compound	space group	system	theory	remark	result
Al2PAs	P3m1	+0.5% uniaxial strain along [11-20]	DFT-r2SCAN	without LO-TO splitting	highest-frequency Γ mode without LO–TO splitting 468 cm⁻¹
LuH2	Fm-3m	on the lattice of LaH2	DFT-r2SCAN	-	elastic modulus C44 17.51 GPa; ν_VRH -0.173; longitudinal sound velocity vl (polycrystalline) 2.464 km/s; isotropic aggregate VS 1.867 km/s; elastic Debye temperature θD 241.1 K